A neutral missing Sc atom (next to 1 Rh, 3 Sc and 12 Zn) in Sc3RhZn8 in Cm (pure-element reservoirs, 36-atom supercell) was studied in vdW-DF3-opt2 (remark: doubtful: it includes the strain energy of another functional's geometry), where its formation energy equals 2.24 eV.